According to PBE+D3(BJ), Te substituting for Cl (site 2 of 2) in Mg4AsCl5 [P31m] (1 in 15) has a net spin moment of the cell of 1 μB and a largest spin moment on one atom of 0.397 μB. At the DFT-PBE level, Se-site Te (site 4 of 4) in MnZn5Se6 [Pmm2, #25] (1-in-12 replacement) shows a net spin moment of the cell of 10 μB and a largest spin moment on one atom of 4.135 μB. At the DFT-PBEsol level, a neutral vacancy on the N sublattice in chalcopyrite MgSiN2 [I-42d, #122] (supercell of 32 atoms) shows a net spin moment of the cell of 0.925 μB and a largest spin moment on one atom of 0.108 μB. According to DFT (LDA), a neutral vacancy on the N sublattice (site 2 of 4) in alpha-Ge3N4 (supercell of 28 atoms) (remark: doubtful) has a net spin moment of the cell of 0.378 μB and a largest spin moment on one atom of 0.067 μB. At the r²SCAN+rVV10 level, Ge-site B in SnGeSiN4 [P2_1/m, #11] (25% B doping) shows a net spin moment of the cell of 1 μB and a largest spin moment on one atom of 0.329 μB. At the PBE0 level, As-site Sn (site 2 of 3) in ordered In0.5Al0.5P0.5As0.5 [Pm, #6] (1-in-6 replacement) (remark: doubtful) shows a net spin moment of the cell of 0.250 μB and a largest spin moment on one atom of 0.080 μB. According to AM05, Hf-site Bi in ordered Hf0.5Zr0.5O2 [P-4m2, #115] (25% Bi doping) has a net spin moment of the cell of 0.986 μB and a largest spin moment on one atom of 0.115 μB. According to DFT (LDA), a neutral vacancy on the Mg sublattice in rock-salt MgO (supercell of 54 atoms) has a net spin moment of the cell of 1.994 μB and a largest spin moment on one atom of 0.179 μB. According to DFT-PBEsol, Sb-site Sn in a sheet of MnSb2F12 (16.7% Sn doping) has a net spin moment of the cell of 14 μB and a largest spin moment on one atom of 4.070 μB. At the DFT-PBEsol level, S substituting for Sb in InAl3Sb2As2 [C2] (1 in 8) (remark: doubtful) shows a net spin moment of the cell of 0.331 μB and a largest spin moment on one atom of 0.025 μB. At the DFT (LDA) level, Sb substituting for Te (next to 3 Sc) in Sc2Ge2Te5 [P-3m1] (1 in 20) (remark: doubtful) shows a net spin moment of the cell of 0.030 μB and a largest spin moment on one atom of 0.006 μB. At the DFT-PBE level, K-site Sr (16-fold site) in ordered K0.75Li0.25Ge [Pnma, #62] (1-in-12 replacement) (remark: doubtful) shows a net spin moment of the cell of 0.495 μB and a largest spin moment on one atom of 0.098 μB.